Calculated properties

[GGA-PBEsol] ordered V3W0.5Mo0.5 (P4/mmm, #123) (remark: without LO-TO splitting): highest-frequency Γ mode without LO–TO splitting = 292 cm-1